Ca2Mg2AsSe2Cl (space group Imm2) by PBEsol+D3 -> Γ-point frequency of the computational cell's topmost phonon branch 278.8 cm⁻¹, mixing enthalpy with respect to I4/mmm Ca4AsSe2Cl and I4/mmm Mg4AsSe2Cl 26.98 meV per atom
orthorhombic NaLi2TlI4 (sodium lithium thallium iodide) (space group Cmmm) by PBEsol (remark: doubtful: two programs disagree under PBEsol) -> conduction-band effective mass 0.40 m_0
tetragonal intermetallic LaSc2Ga3 (space group P4/mmm), +1.6% biaxial strain in the (001) plane by PBEsol (remark: without LO-TO splitting) -> highest optical phonon frequency at Γ 226 cm⁻¹
Ge5SSeTe3 (space group Cm), +1% biaxial strain in the (001) plane by r2SCAN+SOC -> energy relative to the unstrained structure 0.828 meV per atom, mean in-plane stress (negative in compression) 0.497 GPa
tetragonal intermetallic Mn2Sn (space group P4/nmm) by PBEsol+SOC (remark: doubtful) -> net spin moment 0.52 μB/atom; vs experiment: Mn2Sn (P63/mmc): saturation moment per atom 0.9 μB
tetragonal intermetallic Ca2Pd (space group I4/mmm) by TM -> atomic volume 27.7 Å³ per atom
cubic intermetallic MnAu2Ga (space group Fm-3m), +2.4% uniaxial strain along [110] by BLYP -> density of states within about 0.2 eV of the Fermi energy 0.421 states/eV per atom, average vF 7.536 10⁵ m/s, spin polarization near the Fermi level -18.03 %, maximum atom-resolved spin moment 3.974 μ_B
tetragonal Ba2IrO4 (barium iridium oxide) (space group I4/mmm), +1% biaxial strain in the (110) plane by r²SCAN -> lowest optical phonon frequency at Γ (imaginary shown as negative) 90.67 cm⁻¹